Computed values

HSE12s gives the (110) surface of Ag2Cu3F8 (C2/m) (10.2 Å film) a magnetic moment per atom of 0.23 μ_B/atom.
r2SCAN meta-GGA predicts that the (110) surface of UTi2O6 (C2/m) (3.4 Å film) has a magnetic moment per atom of 0.22 μ_B/atom.
r2SCAN meta-GGA predicts that a film, in (110) orientation, of Cr1 Cs2 F6 (about 13 Å thick, with H for the outermost F) has a magnetic moment per atom of 0.22 μ_B/atom.
DFT (PBEsol) gives the (001) surface plane of Ca1 F6 Mn1 (Fm-3m) (12.1 Å film) a magnetic moment per atom of 0.38 μ_B/atom.
r2SCAN meta-GGA predicts that a film, in (110) orientation, of Co2 Ir3 W1 (about 8 Å thick (on the ordered crystal's own axes), with Cu for the outermost Co) has a magnetic moment per atom of 0.47 μ_B/atom.
r2SCAN meta-GGA predicts that ThCr2Si2-type NdCo2P2 has a magnetic moment per atom of 0.94 μ_B/atom.
HSE06 hybrid DFT gives a (001) film of FeCoNi (about 11 Å thick (on the ordered crystal's own axes), with Al for the outermost Fe) a magnetic moment per atom of 1.44 μ_B/atom.
r2SCAN meta-GGA gives a (101) film of Fe4CoSi (about 11 Å thick (on the ordered crystal's own axes), with Mn for the outermost Fe) a magnetic moment per atom of 2.16 μ_B/atom.
HSE06 hybrid DFT predicts that the (110) surface plane of F4 Ir1 O2 Rb2 (C2/m) (20.7 Å film) has a magnetic moment per atom of 0.11 μ_B/atom.
HSE06 hybrid DFT gives the (11-20) surface plane of Gd1 K1 Te2 (R-3m) (8.9 Å film) a magnetic moment per atom of 1.75 μ_B/atom.
r2SCAN meta-GGA gives the (110) surface plane of F6 Re1 Sr1 (Fm-3m) (9.2 Å film) a magnetic moment per atom of 0.38 μ_B/atom.
r²SCAN+rVV10 predicts that Mo1 S7 Se1 Ti2 Zr1 (Cm) has a magnetic moment per atom of 0.17 μ_B/atom.
DFT (PBEsol) gives Ir1 Ni1 O6 Sr2 (I4/m) a magnetic moment per atom of 0.47 μ_B/atom.
r²SCAN+D3(BJ)-ATM gives the (010) surface plane of Mg5 O6 V1 (C2/m) (13.4 Å film) (remark: doubtful: the run may have ended in a false, metastable or unconverged electronic or spin state) a magnetic moment per atom of 0.20 μ_B/atom.
HSE06 hybrid DFT gives the (001) surface of RhCo3Ni2Al6 (C2/m) (6.1 Å film) a magnetic moment per atom of 0.32 μ_B/atom.
DFT (PBEsol) gives the (100) surface plane of Na2 Ni1 O2 Rb1 (I4/mmm) (4.6 Å film) a magnetic moment per atom of 0.17 μ_B/atom.
DFT (PBEsol) predicts that FePt3Ga (C2/c) has a magnetic moment per atom of 0.71 μ_B/atom.
rMS-RPBEl gives EuCuAuGe2 (F222) a magnetic moment per atom of 1.36 μ_B/atom.
HSE06 hybrid DFT predicts that the (110) surface plane of Al1 Ir1 Mn1 Nb1 (F-43m) (8.6 Å film) has a magnetic moment per atom of 0.50 μ_B/atom.
SCAN+rVV10 gives Cs1 Te2 Ti1 (C2/c) a magnetic moment per atom of 0.25 μ_B/atom.
r²SCAN+rVV10 gives the (100) surface of Cr2AlB2 (Cmmm) (5.8 Å film) a magnetic moment per atom of 0.40 μ_B/atom.
HSE06 hybrid DFT gives Co2 Fe2 Ni2 Pd1 Pt1 (P2/m) a magnetic moment per atom of 1.60 μ_B/atom.
r2SCAN meta-GGA gives the (10-11) surface of ScCr6Ge6 (P6/mmm) (7.6 Å film) (remark: doubtful: the cells may be in different spin or electronic states, so their differences needn't come from the stated change) a magnetic moment per atom of 0.56 μ_B/atom.
BEEF-vdW predicts that Co3 Hf2 Mn1 (R-3m) has a magnetic moment per atom of 0.49 μ_B/atom.